When Mo(CO)6 adsorbed on a full inhibitor layer of octylphosphonic acid (bound by OctPO3H2 + NH2* → PC8H18O3* + NH3; 4.3 per nm²) on amorphous Si₃N₄ surface with 4.3 NH₂ nm⁻² and 4.3 NH nm⁻² (surface cell area 1.16 nm²) is calculated with ωB97M-V//r2SCAN+rVV10 (remark: not checked against measurements; one patch of a glass that a learned potential made; the slab has a lower form), the non-dissociative adsorption energy (negative if bound) is -0.54 eV.
When the reaction [C4H9S]* + LaCp3 → C5H5* + [C4H9S]La(C5H5)2* (LaCp3 = tris(cyclopentadienyl)lanthanum) at a full inhibitor layer of butanethiol (bound by BuSH + OH* → C4H9S* + H2O; 3.3 per nm²) on amorphous HfO₂ film surface with an areal OH density of 6.7/nm² (1.19 nm² supercell, gas pressure 10 Pa) is calculated with transition-state theory on rev-vdW-DF2//r2SCAN+rVV10 (remark: not checked against measurements; an unconfirmed saddle; in the adsorbed product the ligand only bridges to the surface; one patch of a glass that a learned potential made; the product can fall back, so it assumes a further step that takes 1 s; with estimated vibrations), the log10 of the net rate per site in s⁻¹ at 150 °C, ignoring competing reactions is -11.0, the log10 of the net rate per site in s⁻¹ at 250 °C, ignoring competing reactions is -11.8 and the log10 of the net rate per site in s⁻¹ at 350 °C, ignoring competing reactions is -12.4.
We ran rev-vdW-DF2//r2SCAN+rVV10 on the reaction MoOCl(μ-O)* + H2 → MoHO(μ-O)* + HCl on Si(100)-(2×1), with one H on each dimer atom, carrying the product of Si-H* + MoO2Cl2 → Si-MoO2Cl* + HCl (with one of its O inserted into a bond of the surface) (1.18 nm² cell) (remark: not checked against measurements; the precursor's own reaction is doubtful) and found that its gaseous product desorption energy is 0.72 eV.
When tris(acetylacetonato)iridium adsorbed on TiN (100), bare (surface cell area 1.78 nm²) is calculated with transition-state theory on optB88-vdW//r2SCAN+rVV10 (remark: not checked against measurements; the adsorbed molecule has a nearly broken bond), the activation energy for molecular desorption from the Arrhenius equation at 250 °C is 3.59 eV, the log10 of the first-order rate constant for molecular desorption in s⁻¹ at 150 °C is -20.8, the log10 of the first-order rate constant for molecular desorption in s⁻¹ at 250 °C is -12.6, the log10 of the first-order rate constant for molecular desorption in s⁻¹ at 350 °C is -7.1 and the log10 of the first-order rate constant for molecular desorption in s⁻¹ at 450 °C is -3.1.
We ran transition-state theory on r2SCAN+rVV10 on tricarbonyl(trimethylenemethane)ruthenium adsorbed on a full inhibitor layer of (dimethylamino)dimethyl(3,3,3-trifluoropropyl)silane (bound by SiMe2(C2H4CF3)(NMe2) + H* → SiC5H10F3* + C2H7N; 2.1 per nm²), less one molecule per cell, on amorphous SiO₂ film surface with an areal OH density of 4.1/nm² (surface cell area 1.45 nm²) (remark: not checked against measurements; one patch of a glass that a learned potential made; the slab has a lower form; with estimated vibrations) and found that its activation energy for molecular desorption from the Arrhenius equation at 250 °C is 0.54 eV, its log10(A_des / s⁻¹) for molecular desorption at 250 °C is 17.6, its log10 of the first-order rate constant for molecular desorption in s⁻¹ at 150 °C is 11.0 and its log10 of the first-order rate constant for molecular desorption in s⁻¹ at 250 °C is 12.3.
When HfCl4 adsorbed on a full inhibitor layer of (dimethylamino)trimethylsilane (bound by SiMe3(NMe2) → SiC3H9* + C2H6N*; 1.1 per nm²), less one molecule per cell, on Ru(0001), with a quarter layer of O in hcp hollows (2×2) (1.76 nm² cell) is calculated with transition-state theory on rev-vdW-DF2//r2SCAN+rVV10 (remark: not checked against measurements; with estimated vibrations), the activation energy for molecular desorption from the Arrhenius equation at 250 °C is 2.44 eV, the log10 of the first-order rate constant for molecular desorption in s⁻¹ at 150 °C is -11.8, the log10 of the first-order rate constant for molecular desorption in s⁻¹ at 250 °C is -6.3 and the log10 of the first-order rate constant for molecular desorption in s⁻¹ at 350 °C is -2.5.
We ran r2SCAN+rVV10 on the reaction Ru(tmm)(CO)3 → Ru(tmm)(CO)2* + CO (Ru(tmm)(CO)3 = tricarbonyl(trimethylenemethane)ruthenium) at a full inhibitor layer of 3-hexyne (bound by hexyne → C6H10*; 0.6 per nm²) on disordered RuO₂/Ru(0001) with 3.8 OH nm⁻², a stand-in for ruthenium's native oxide (surface cell area 1.57 nm²) (remark: not checked against measurements; one patch of a glass that a learned potential made) and found that its ΔE_rxn (separated reactants → separated products) is 0.27 eV.
We ran r2SCAN+rVV10 on the reaction O-H* + RuCpEt(CO)2 → O-Ru(C5H5)(CO)2* + C2H6 (RuCpEt(CO)2 = dicarbonyl(cyclopentadienyl)(ethyl)ruthenium) on wurtzite-structure (B4) CoO(0001) with 5.7 bridging OH per nm², standing in for the native oxide of cobalt (surface cell area 1.40 nm²) and found that its length of the Ru-O bond created by the reaction, measured in the product is 2.17 Å.
When MoCl5 adsorbed on a full inhibitor layer of HCOOH (bound by HCOOH → CHO2* + ½ H2; 7.4 per nm²) on clean (110) surface of tungsten (surface cell area 1.48 nm²) is calculated with transition-state theory on optB88-vdW//r2SCAN+rVV10 (remark: not checked against measurements; with estimated vibrations), the log10 of the first-order rate constant for molecular desorption in s⁻¹ at 250 °C is 1.3, the log10 of the first-order rate constant for molecular desorption in s⁻¹ at 400 °C is 5.2 and the log10 of the first-order rate constant for molecular desorption in s⁻¹ at 550 °C is 7.6.
When the reaction Ru(chd)(CO)2* + H2 → Ru(chd)(CO)(H2)* + CO on amorphous MoO3 with 4.1 OH per nm² (a model of molybdenum's native oxide), carrying the product of Ru(chd)(CO)3 → Ru(chd)(CO)2* + CO (1.46 nm² supercell, gas pressure 10 Pa) is calculated with transition-state theory on HSE06-D3(BJ)//r2SCAN+rVV10 (remark: not checked against measurements; an approximate top, which may be no true saddle; its electronic state is in doubt; one patch of a glass that a learned potential made; the precursor's own reaction is doubtful; with estimated vibrations), the log10 of the net rate per site in s⁻¹ at 150 °C, ignoring competing reactions is -13.7, the log10 of the net rate per site in s⁻¹ at 250 °C, ignoring competing reactions is -10.6, the log10 of the net rate per site in s⁻¹ at 350 °C, ignoring competing reactions is -8.4 and the log10 of the net rate per site in s⁻¹ at 450 °C, ignoring competing reactions is -6.9.
We ran optB88-vdW//r2SCAN+rVV10 on the reaction Ru(CO)3(tmm·H)* + H2 → RuH(CO)3(tmm·H)* + H* (with that H on an atom that held the fragment) on amorphous WO3 with 4.1 OH per nm² (a model of tungsten's native oxide), carrying the product of O-H* + Ru(tmm)(CO)3 → O-Ru(CO)3(tmm·H)* (surface cell area 1.46 nm²) (remark: not checked against measurements; a product has no bond to the surface, and might desorb; one patch of a glass that a learned potential made; other bonds change too) and found that its reaction energy from the separated reactants to the adsorbed products, with the surface annealed is -0.11 eV.
We ran r2SCAN+rVV10 on an inhibitor layer of CF3C2H4SH (bound by CF3C2H4SH → C3H4SF3* + ½ H2) on clean (111) surface of copper (1.48 nm² surface unit cell, packing density 0.7 molecules/nm²) and found that its workfunction is 4.85 eV.